DFT results

Crystal; Space group; Functional; Volume [Å^3/atom]
Mo₂Co; Fm-3m; PET-OMat-S (machine-learned potential); 15.7